{"formula": "EuCu4P3", "sg": "P4/mmm", "xc": "r2SCAN+rVV10", "density [g/cm³]": 7.04, "energy above competing phases [meV/atom]": -10, "cohesive energy [eV/atom]": 4.24, "states at Fermi level [per eV per atom]": 0.30}
{"formula": "Ag2BeSiSe4", "sg": "Pc", "xc": "r2SCAN", "net magnetic moment [μB/atom]": 0.00}